1. amorphous Ga-Zn oxide (Ga:Zn = 1:5), H atom (neighbours Zn at 1.59 Å (which has 3 O), Zn at 1.88 Å (4 O); nearest O at 2.56 and 2.62 Å) at an O vacancy holding one H (charge 0; as H on metal; the missing O was bonded to 4 Zn; nearest metals Zn at 1.9 Å, Zn at 1.9 Å, Zn at 2.2 Å, Zn at 2.7 Å and Zn at 2.9 Å): LAK on r²SCAN geometries (remark: a learned potential made the glass; it may ionize in a larger cell; this form is never the stable one in HSE06) s-orbital spin population in the atom's PAW sphere 0.015 electrons